{"compound": "Li3NbO4", "space_group": "I-42m", "method": "GAM", "elastic constant C33 [GPa]": 80.89, "elastic constant C44 [GPa]": 46.42, "Poisson's ratio (Hill average)": 0.259, "longitudinal speed of sound in a polycrystal [km/s]": 5.706, "transverse speed of sound in a polycrystal [km/s]": 3.256, "elastic Debye temperature [K]": 471.6}
{"compound": "hexagonal Zn4AuTi", "space_group": "P6/mmm, #191", "method": "PBEsol", "elastic constant C33 [GPa]": 211.5, "elastic constant C44 [GPa]": 32.98, "Drude plasma energy (mean over directions) [eV]": 4.831, "Drude plasma energy (in the basal plane) [eV]": 4.250, "Drude plasma energy (along c) [eV]": 5.820, "resistivity times mean free path, ρλ (mean over directions) [10⁻¹⁶ Ω m²]": 11.34}
{"compound": "rhombohedral perovskite AlBiO3", "method": "r2SCAN", "elastic constant C33 [GPa]": 247.6, "elastic constant C44 [GPa]": 61.74, "Poisson's ratio (Hill average)": 0.266, "longitudinal speed of sound in a polycrystal [km/s]": 5.344, "transverse speed of sound in a polycrystal [km/s]": 3.019, "elastic Debye temperature [K]": 448.4}
{"compound": "tetragonal CaKP", "space_group": "P4/nmm, #129", "method": "PBEsol", "elastic constant C33 [GPa]": 94.30, "elastic constant C44 [GPa]": 20.05, "Poisson's ratio (Hill average)": 0.233, "longitudinal speed of sound in a polycrystal [km/s]": 5.218, "transverse speed of sound in a polycrystal [km/s]": 3.078, "elastic Debye temperature [K]": 341.5}
{"compound": "hexagonal InZr4AgC2", "space_group": "P-6m2, #187", "method": "PBEsol", "elastic constant C33 [GPa]": 203.9, "elastic constant C44 [GPa]": 41.55, "Poisson's ratio (Hill average)": 0.295, "longitudinal speed of sound in a polycrystal [km/s]": 5.291, "transverse speed of sound in a polycrystal [km/s]": 2.854, "elastic Debye temperature [K]": 366.3}
{"compound": "HfZrCu", "space_group": "P4/nmm", "method": "PBEsol", "elastic constant C33 [GPa]": 165.8, "elastic constant C44 [GPa]": 69.88, "Drude plasma energy (mean over directions) [eV]": 3.797, "Drude plasma energy (in the basal plane) [eV]": 4.034, "Drude plasma energy (along c) [eV]": 3.274, "resistivity times mean free path, ρλ (mean over directions) [10⁻¹⁶ Ω m²]": 16.20}
{"compound": "tetragonal ordered Sr2Zn0.5Mg0.5", "space_group": "P4/mmm, #123", "method": "HSE06", "elastic constant C33 [GPa]": 23.13, "elastic constant C44 [GPa]": 11.86, "Poisson's ratio (Hill average)": 0.246, "longitudinal speed of sound in a polycrystal [km/s]": 3.185, "transverse speed of sound in a polycrystal [km/s]": 1.848, "elastic Debye temperature [K]": 177.0}
{"compound": "hexagonal Hf2NS", "space_group": "P63/mmc, #194", "method": "PBEsol", "elastic constant C33 [GPa]": 321.5, "elastic constant C44 [GPa]": 147.1, "Poisson's ratio (Hill average)": 0.275, "longitudinal speed of sound in a polycrystal [km/s]": 5.333, "transverse speed of sound in a polycrystal [km/s]": 2.971, "elastic Debye temperature [K]": 408.5}
{"compound": "trigonal Zn3Ti2Hf", "space_group": "P-3m1, #164", "method": "PBEsol", "elastic constant C33 [GPa]": 257.0, "elastic constant C44 [GPa]": 46.93, "Poisson's ratio (Hill average)": 0.314, "longitudinal speed of sound in a polycrystal [km/s]": 4.905, "transverse speed of sound in a polycrystal [km/s]": 2.556, "elastic Debye temperature [K]": 339.9}
{"compound": "tetragonal Ir5Ag2", "space_group": "I4/mmm, #139", "method": "PBEsol", "elastic constant C33 [GPa]": 337.3, "elastic constant C44 [GPa]": 116.7, "Poisson's ratio (Hill average)": 0.288, "longitudinal speed of sound in a polycrystal [km/s]": 4.759, "transverse speed of sound in a polycrystal [km/s]": 2.598, "elastic Debye temperature [K]": 351.8}
{"compound": "NbZrGe2As2", "space_group": "P4mm", "method": "PBEsol", "elastic constant C33 [GPa]": 294.1, "elastic constant C44 [GPa]": 71.02, "Poisson's ratio (Hill average)": 0.230, "longitudinal speed of sound in a polycrystal [km/s]": 5.824, "transverse speed of sound in a polycrystal [km/s]": 3.448, "elastic Debye temperature [K]": 438.2}
{"compound": "AgZnPO4", "space_group": "I-4", "method": "PBEsol", "elastic constant C33 [GPa]": 53.30, "elastic constant C44 [GPa]": 24.12, "Poisson's ratio (Hill average)": 0.348, "longitudinal speed of sound in a polycrystal [km/s]": 4.186, "transverse speed of sound in a polycrystal [km/s]": 2.023, "elastic Debye temperature [K]": 284.4}
{"compound": "tetragonal Ga3La2Mg", "space_group": "P4/mmm, #123", "method": "HSE06", "elastic constant C33 [GPa]": 113.5, "elastic constant C44 [GPa]": 41.70, "Poisson's ratio (Hill average)": 0.257}
{"compound": "tetragonal Zn4Ni3Rh", "space_group": "P4/mmm, #123", "method": "PBEsol", "elastic constant C33 [GPa]": 220.4, "elastic constant C44 [GPa]": 121.3, "Poisson's ratio (Hill average)": 0.334, "longitudinal speed of sound in a polycrystal [km/s]": 5.345, "transverse speed of sound in a polycrystal [km/s]": 2.667, "elastic Debye temperature [K]": 389.9}
{"compound": "tetragonal Ni4CaAsP2", "space_group": "P4/mmm, #123", "method": "HSE06", "elastic constant C33 [GPa]": 247.5, "elastic constant C44 [GPa]": 70.06, "Poisson's ratio (Hill average)": 0.308, "longitudinal speed of sound in a polycrystal [km/s]": 6.054, "transverse speed of sound in a polycrystal [km/s]": 3.188, "elastic Debye temperature [K]": 443.7}
{"compound": "CsKYInCl6", "space_group": "R3", "method": "PBEsol", "elastic constant C33 [GPa]": 16.55, "elastic constant C44 [GPa]": 4.71, "Poisson's ratio (Hill average)": 0.377, "longitudinal speed of sound in a polycrystal [km/s]": 2.748, "transverse speed of sound in a polycrystal [km/s]": 1.220, "elastic Debye temperature [K]": 127.6}
{"compound": "trigonal In2Ti4CO", "space_group": "P-3m1, #164", "method": "PBEsol", "elastic constant C33 [GPa]": 247.0, "elastic constant C44 [GPa]": 94.06, "Poisson's ratio (Hill average)": 0.245, "longitudinal speed of sound in a polycrystal [km/s]": 6.301, "transverse speed of sound in a polycrystal [km/s]": 3.660, "elastic Debye temperature [K]": 497.6}
{"compound": "trigonal MgAs2O6", "space_group": "P-31m, #162", "method": "LDA", "elastic constant C33 [GPa]": 199.1, "elastic constant C44 [GPa]": 66.57, "Poisson's ratio (Hill average)": 0.255, "longitudinal speed of sound in a polycrystal [km/s]": 7.340, "transverse speed of sound in a polycrystal [km/s]": 4.212, "elastic Debye temperature [K]": 653.2}
{"compound": "tetragonal Na2Cs2OAt2", "space_group": "I4/mmm, #139", "method": "SG4", "elastic constant C33 [GPa]": 11.57, "elastic constant C44 [GPa]": 1.76, "Poisson's ratio (Hill average)": 0.288}
{"compound": "rhombohedral SnCaLa2O6", "space_group": "R-3, #148", "method": "PBEsol", "elastic constant C33 [GPa]": 153.7, "elastic constant C44 [GPa]": 45.04, "Poisson's ratio (Hill average)": 0.279, "longitudinal speed of sound in a polycrystal [km/s]": 5.340, "transverse speed of sound in a polycrystal [km/s]": 2.959, "elastic Debye temperature [K]": 403.4}
{"compound": "tetragonal InPt6Sc", "space_group": "P4/mmm, #123", "method": "PBEsol", "elastic constant C33 [GPa]": 311.1, "elastic constant C44 [GPa]": 106.2, "Poisson's ratio (Hill average)": 0.329, "longitudinal speed of sound in a polycrystal [km/s]": 4.427, "transverse speed of sound in a polycrystal [km/s]": 2.234, "elastic Debye temperature [K]": 297.9}
{"compound": "CuHg2ScSe4", "space_group": "I-4", "method": "PBEsol", "elastic constant C33 [GPa]": 70.14, "elastic constant C44 [GPa]": 15.20, "Poisson's ratio (Hill average)": 0.407, "longitudinal speed of sound in a polycrystal [km/s]": 3.343, "transverse speed of sound in a polycrystal [km/s]": 1.325, "elastic Debye temperature [K]": 150.9}
{"compound": "tetragonal In2Ni2LaB", "space_group": "P4/mmm, #123", "method": "PBEsol", "elastic constant C33 [GPa]": 159.5, "elastic constant C44 [GPa]": 74.71, "Poisson's ratio (Hill average)": 0.280, "longitudinal speed of sound in a polycrystal [km/s]": 4.862, "transverse speed of sound in a polycrystal [km/s]": 2.688, "elastic Debye temperature [K]": 346.3}
{"compound": "tetragonal PbGe7", "space_group": "I-42m, #121", "method": "GFN1-xTB (tight binding)", "elastic constant C33 [GPa]": 93.23, "elastic constant C44 [GPa]": 34.31, "Poisson's ratio (Hill average)": 0.308, "longitudinal speed of sound in a polycrystal [km/s]": 4.256, "transverse speed of sound in a polycrystal [km/s]": 2.240, "elastic Debye temperature [K]": 251.5}